Within PBEsol, ordered Cd0.75Zn0.25Se [P3m1] is found to have a formation energy from the elements of -0.56 eV per atom.

Within BLYP, Na8Tl2Cl3F5Br2 [Pm] (remark: doubtful: it includes the strain energy of another functional's geometry) is found to have a formation energy from the elements of -2.17 eV per atom.

AlIn3Ga2As6 [P1] was studied in r2SCAN, where its formation energy from the elements equals -0.44 eV per atom.

Within LDA, Na2Li2B2O5 [P1] (remark: doubtful: it includes the strain energy of another functional's geometry) is found to have a formation energy from the elements of -2.48 eV per atom.

Bi2Sb4Se2Te7 [C2/m] was studied in PET-OMat-S+D3(BJ) (machine-learned potential), where its formation energy from the elements equals -0.20 eV per atom.

Within PET-OMAD-S (machine-learned potential), Hf4C3N [Pm-3m] is found to have a formation energy from the elements of -1.31 eV per atom.

Within PBEsol, ordered Sn0.25Si0.75 [C2/m] is found to have a formation energy from the elements of 0.09 eV per atom.

Within LDA, VSn2S3Se3 [Cm] (remark: doubtful: it includes the strain energy of another functional's geometry) is found to have a formation energy from the elements of -0.50 eV per atom.